## CH₃ adsorbed on Ir(100), 1.19 nm² cell
optB88-vdW//rev-vdW-DF2 results
remark: at best metastable in rev-vdW-DF2; a forced packing, past saturation; lies above a mixture of thinner and denser layers in rev-vdW-DF2
mean energy of adsorption per adsorbed species at 12.6 nm⁻² (more negative = stronger binding, zero = unbound): -1.39 eV